DFT-PBE predicts that the (100) surface plane of Ag₃Sn (Pmmn) (9.6 Å thick layer) has a γ_surf of 0.55 J m-2.
DFT-r2SCAN predicts that the (100) surface plane of Ga₄Na (I4/mmm) (6.3 Å thick layer) has a γ_surf of 0.73 J m-2.
r2SCAN+D4 predicts that the (001) surface of rock-salt LaSb (Fm-3m) (6.5 Å film) has a γ_surf of 0.61 J m-2.
PET-OMat-S (machine-learned potential) predicts that the (10-10) surface plane of N₃NbTa₂ (P-62m) (13.5 Å thick layer) has a γ_surf of 2.81 J m-2.
DFT-PBE predicts that the (001) surface plane of trirutile-type magnesium tantalate (13.8 Å thick layer) (remark: doubtful: it includes the strain energy of another functional's geometry) has a γ_surf of 1.98 J m-2.
vdW-DF-C09 predicts that the (10-10) surface plane of L11 CuPt (5.5 Å thick layer) (remark: doubtful: it includes the strain energy of another functional's geometry) has a γ_surf of 2.54 J m-2.
DFT-PBE predicts that the (110) surface plane of GeSiTi (F222) (8.5 Å thick layer) has a γ_surf of 1.83 J m-2.
PET-OMat-S+D3(BJ) (machine-learned potential) gives the (11-20) surface plane of rosiaite-type strontium metaantimonate (5.4 Å thick layer) a γ_surf of 1.24 J m-2.
RPBE predicts that the (111) surface plane of α-tungsten (12.9 Å thick layer) (remark: doubtful: it includes the strain energy of another functional's geometry) has a γ_surf of 3.55 J m-2. Experimentally, W (Im-3m) has a mean surface energy of 3 J/m².
DFT-PBEsol gives the (111) surface plane of fluorite-type nickel disilicide (12.4 Å thick layer) a γ_surf of 1.20 J m-2.
DFT-PBE predicts that the (11-20) surface plane of AgCo (R-3m) (8.1 Å thick layer) has a γ_surf of 1.04 J m-2.
DFT-PBEsol predicts that the (100) surface of Rh3Te2 (Cmcm) (5.5 Å film) has a γ_surf of 1.06 J m-2.
SevenNet-0 (machine-learned potential) gives the (001) surface plane of vanadium dioxide(R) (4.2 Å thick layer) a γ_surf of 1.42 J m-2.
DFT-PBE gives the (100) surface plane of NbO₄Ti (Cmmm) (13.2 Å thick layer) (remark: doubtful: it includes the strain energy of another functional's geometry) a γ_surf of 0.44 J m-2.
DFT (LDA) predicts that the (100) surface plane of MoN₂Ti₃ (Imm2) (6.2 Å thick layer) has a γ_surf of 2.29 J m-2.
WC predicts that the (110) surface of CdO (Fm-3m) (10.0 Å film) has a γ_surf of 1.33 J m-2. In experiments on CdO (Fm-3m), the mean surface energy is 0.5 J/m² (rough surface enthalpy from heat of dissolution of powder, heat of solution calorimetry).
PET-OMat-S (machine-learned potential) predicts that the (110) surface plane of CrRu₂Si (Fm-3m) (6.2 Å thick layer) (remark: not the ground state) has a γ_surf of 2.40 J m-2.
PET-OMat-S (machine-learned potential) predicts that the (001) surface of IrCo2 (C2/c) (10.4 Å film) has a γ_surf of 2.10 J m-2.
EAM (force field) gives the (100) surface plane of Al₆Co (C2/m) (12.9 Å thick layer) a γ_surf of 1.26 J m-2.
PET-MAD-S 1.6 (machine-learned potential) gives the (010) surface plane of orthorhombic cesium lead tribromide (Pnma) (7.0 Å thick layer) a γ_surf of 0.20 J m-2.
PW91 gives the (110) surface plane of AuCoCuIn (F-43m) (4.3 Å thick layer) (remark: doubtful: it includes the strain energy of another functional's geometry) a γ_surf of 0.79 J m-2.
DFT-PBE predicts that the (100) surface of HfSi2 (Fddd) (3.8 Å film) has a γ_surf of 1.80 J m-2.
CHGNet 0.3.0 (machine-learned potential) gives the (101) surface of LaCo2Ge2 (I4/mmm) (11.4 Å film) a γ_surf of 0.91 J m-2.
r2SCAN+D3(BJ) gives the (11-20) surface plane of Li₂Na₂SeTe (R3m) (11.8 Å thick layer) (remark: doubtful: it includes the strain energy of another functional's geometry) a γ_surf of 0.40 J m-2.